{"compound": "Si2GeSn", "space_group": "P-4m2", "system": "-2% biaxial strain in the (001) plane", "method": "DFT (PBEsol)", "remark": "without LO-TO splitting", "highest optical phonon frequency at Γ [cm-1]": 385}
{"compound": "Co4Fe9Mn3", "space_group": "Pmmm, No. 47", "system": "uniaxially strained by -1.5% along [001]", "method": "MEAM (force field)", "average volume per atom [Å³/atom]": 11.7}
{"compound": "scandium oxide", "space_group": "C2/m, No. 12", "method": "r2SCAN meta-GGA", "calculated bandgap energy [eV]": 4.36, "lab value": "Sc2O3 (Ia-3): band gap 5.7 eV"}
{"compound": "AlGa4BN6", "space_group": "P3m1, No. 156", "method": "PET-OMat-S (machine-learned potential)", "remark": "without LO-TO splitting", "highest optical phonon frequency at Γ [cm-1]": 1098}